1. RbThAu4 in P6/mmm: phonons alone in PBEsol, at 300 K mean free path of electrons at 300 K 9.4 nm